ZrSiC2 (R3m, No. 160), +1.5% uniaxial strain along [0001] by mBJ => electron effective mass 0.54 mₑ